First-principles data

Compound  Space group  Functional  Remark  Result
rhombohedral GaNbF₆(011̄2)  R3̄  r2SCAN  -  surface energy per unit area 0.0 J/m2
tetragonal BaTiO₃(110)/hexagonal InN(112̄0) heterojunction  -  r2SCAN+rVV10 with HSE06 band edges  -  VBO (film − the substrate) -1.59 eV; CBO (film − the substrate) 1.01 eV
cubic LiZn(111)/trigonal HfS₂(0001) stack  -  r2SCAN+rVV10  this method failed a lab check: work of separation  work of separation (WoS) 0.863 J/m2
InAsP (P content 62.5%)–InAlP (In content 81.25%) heterointerface (substrate: InP(001))  -  HSE06 + spin-orbit coupling  -  CBO (second layer − the first layer) 0.428 eV; VBO (first layer − the second layer) 0.292 eV; theoretical Eg(first layer) 0.956 eV; theoretical Eg(second layer) 1.68 eV
HfSeS/Mo₀.₇₅W₀.₂₅Te₂ van der Waals heterostructure  -  r2SCAN+rVV10 with HSE06 band edges  this method failed a lab check: barrier for holes  VBO (bottom layer − the top layer) 1.06 eV
trigonal CaMg₂As₂(101̄1)/cubic GaAs(110) heterojunction  -  r2SCAN+rVV10 with HSE06 band edges  -  VBO (film − the substrate) 0.118 eV; CBO (film − the substrate) 0.654 eV
cubic ZnTe(110)/cubic SrO(100) stack  -  r2SCAN+rVV10  -  work of separation (WoS) 0.410 J/m2; minimum atom–atom distance between film and substrate 1.91 angstrom; dipole-induced potential shift at the interface 1.65 eV
cubic SrTe(100)/4H SiC(112̄0) stack  -  r2SCAN+rVV10  -  work of separation (WoS) 0.784 J/m2; minimum atom–atom distance between film and substrate 2.66 angstrom; dipole-induced potential shift at the interface -1.06 eV
cubic ZnGa₂O₄(100)/orthorhombic Sr₂In₂O₅(100) heterojunction  -  r2SCAN+rVV10 with HSE06 band edges  -  VBO (film − the substrate) -0.469 eV; CBO (film − the substrate) 1.65 eV
AlAsP (P content 56.25%)–GaAs heterointerface (substrate: GaAs(110))  -  HSE06 + spin-orbit coupling  -  CBO (second layer − the first layer) 0.0803 eV; VBO (first layer − the second layer) -0.765 eV; theoretical Eg(first layer) 1.99 eV; theoretical Eg(second layer) 1.30 eV
cubic Ca(100)/hexagonal CaIn₂P₂(101̄2) stack, coincidence cell 4  -  r2SCAN+rVV10  this method failed a lab check: work of separation  work of separation (WoS) 2.05 J/m2
trigonal CaCd₂P₂(101̄1)/trigonal La₂O₂Se(011̄1) heterojunction  -  r2SCAN+rVV10 with HSE06 band edges  -  VBO (film − the substrate) 1.38 eV; CBO (film − the substrate) -0.268 eV
InOCl/GaS van der Waals heterostructure  -  r2SCAN+rVV10 with HSE06 band edges  -  CBO (top layer − the bottom layer) -0.961 eV
cubic Au(111) on cubic FeSi(110), coincidence cell 4  -  r2SCAN+rVV10 with HSE06 band edges  this method failed a lab check: a barrier's change between two metals on one substrate  Schottky barrier height for electrons 0.792 eV; Schottky barrier height for holes 0.663 eV
ZnCdSe (Zn content 43.75%)–Hg₀.₆₈₇₅Cd₀.₁₈₇₅Mg₀.₁₂₅S₀.₈₇₅Se₀.₁₂₅ heterointerface (substrate: Zn₀.₅Cd₀.₅Se(001))  -  HSE06 + spin-orbit coupling  -  CBO (second layer − the first layer) -0.808 eV; VBO (first layer − the second layer) 0.110 eV; theoretical Eg(first layer) 1.68 eV; theoretical Eg(second layer) 0.985 eV
monoclinic AlGa₃N₄(010) [wurtzite (11-20)]/tetragonal ZrSiO₄(110) heterojunction  -  r2SCAN+rVV10 with HSE06 band edges  -  VBO (film − the substrate) 2.47 eV; CBO (film − the substrate) -0.283 eV